Calculated properties

crystal, symmetry, case, theory, remark, result
sulvanite-type Cu₃NbS₄, -, -, PBE, -, hole effective mass mh* harmonically averaged over directions 0.827 m_e
proustite Ag₃AsS₃, -, "neutral Ag vacancy defect (VAg), 28-atom cell, from the pure elements", PBEsol, -, energy of formation 0.22 eV
sodium gold fluoride (NaAuF₄), No. 140, "neutral native Na interstitial (Naᵢ), 24-atom cell", PBE, doubtful, net μ_spin per cell 0.038 μ_B; largest atomic spin magnetic moment 0.143 μ_B
Ru2Ir, C2/m, -, PET-OMAD-S (machine-learned potential), -, formation enthalpy -0.03 eV atom⁻¹